Calculated properties

| Crystal | Symmetry | System | Theory | Result |
|---|---|---|---|---|
| Ag2SnPbBr6 | Cm | +2% biaxial strain in the (001) plane, other dimensions held | DFT-r2SCAN | average nearest-neighbour interatomic distance 2.743 Å; shortest Br–X distance (X in the first shell) 2.650 Å; distance from bromine to the furthest atom in its first coordination sphere 3.515 Å |
| Au2AgGa | No. 139 | using the Pt2AgGa cell parameters | DFT-r2SCAN | average nearest-neighbour interatomic distance 2.746 Å; average distance from the Au site to its 12 nearest neighbors 2.795 Å |
| ordered Sc0.4Ga0.2Al0.4N | No. 166 | using the Sc2InAl2N5 cell parameters | DFT-r2SCAN | average nearest-neighbour interatomic distance 2.164 Å; average distance from the Ga site to its 6 nearest neighbors 2.183 Å |
| chalcopyrite ZnGeAs2 | - | -3% [100] uniaxial strain, lateral dimensions fixed | DFT-HSE06 | average nearest-neighbour interatomic distance 2.425 Å; shortest Zn–X distance (X in the first shell) 2.439 Å; distance from zinc to the furthest atom in its first coordination sphere 2.440 Å |
| Zr2HfN | Immm | on the lattice of Zr2TiN | DFT-r2SCAN | average nearest-neighbour interatomic distance 2.159 Å; average distance from the Hf site to its 2 nearest neighbors 2.041 Å |
| YScO4 | Cm | +2% biaxial strain in the (010) plane, other dimensions held | DFT-r2SCAN | average nearest-neighbour interatomic distance 1.947 Å; shortest Y–X distance (X in the first shell) 2.239 Å; distance from yttrium to the furthest atom in its first coordination sphere 2.409 Å |
| Rb2CdF2I2 | No. 139 | ε_biax = -1.5% in the (001) plane, all other strains zero | DFT-r2SCAN | average nearest-neighbour interatomic distance 2.691 Å; shortest Rb–X distance (X in the first shell) 2.987 Å; distance from rubidium to the furthest atom in its first coordination sphere 2.987 Å |
| SnSi5 | No. 36 | using the GeSi5 cell parameters | DFT-r2SCAN | average nearest-neighbour interatomic distance 2.327 Å; average distance from the Sn site to its 4 nearest neighbors 2.514 Å |
| Nb5Cu | No. 65 | using the V5Cu cell parameters | DFT-r2SCAN | average nearest-neighbour interatomic distance 2.482 Å; mean radius of the first coordination shell around the niobium site 2.718 Å |
| CuHg2GaSe4 | No. 82 | strained +2.25% in shear between [110] and [001] | DFT-r2SCAN | average nearest-neighbour interatomic distance 2.477 Å; shortest Ga–X distance (X in the first shell) 2.428 Å; distance from gallium to the furthest atom in its first coordination sphere 2.441 Å |
| ordered Hg0.75Zn0.25S0.25Te0.75 | No. 160 | ε_biax = +2.4% in the (11-20) plane, all other strains zero | DFT-r2SCAN | average nearest-neighbour interatomic distance 2.627 Å; shortest S–X distance (X in the first shell) 2.352 Å; distance from sulfur to the furthest atom in its first coordination sphere 2.750 Å |
| SiGeCl4 | Pmn21 | +3% biaxial strain in the (100) plane, other dimensions held | HSE06+D3 | average nearest-neighbour interatomic distance 2.091 Å; shortest Ge–X distance (X in the first shell) 2.146 Å; distance from germanium to the furthest atom in its first coordination sphere 2.411 Å |
| BaInSi2Ge | No. 44 | using the BaInGa2Ge cell parameters | DFT-r2SCAN | average nearest-neighbour interatomic distance 2.842 Å; mean radius of the first coordination shell around the silicon site 2.702 Å |
| TaRu5 | No. 65 | using the TaNi5 cell parameters | DFT-r2SCAN | average nearest-neighbour interatomic distance 2.490 Å; average distance from the Ru site to its 12 nearest neighbors 2.529 Å |
| V3B4 | No. 71 | using the Mo3B4 cell parameters | DFT-r2SCAN | average nearest-neighbour interatomic distance 2.036 Å; mean radius of the first coordination shell around the vanadium site 2.366 Å |
| Y2Cu2Zn | No. 71 | using the Y2Pt2Zn cell parameters | DFT-r2SCAN | average nearest-neighbour interatomic distance 2.701 Å; average distance from the Cu site to its 10 nearest neighbors 2.905 Å |